Computed values

Crystal  System  Method  Remark  ¹⁸³W hyperfine tensor principal value of smallest magnitude [MHz]  Intermediate-magnitude principal value of A(¹⁸³W) [MHz]  ¹⁸³W principal hyperfine coupling constant of largest magnitude [MHz]
sapphire (Al2O3)  W_i defect, charge +1, spin 1/2, about Ci symmetry, nucleus: W with 6 O at 2.13 to 2.15 Å and 2 Al at 2.28 Å, part of the defect and with the most spin  HSE06  transition-metal guests' couplings missed their lab check; much of the isotropic part may be the PAW potential's error; the PAW potential made test molecules' isotropic parts too large; the orbital term is left out, and may be large; the isotropic part lacks core polarization; in a test radical the isotropic part was over 25% off the all-electron value  -143  -191  -225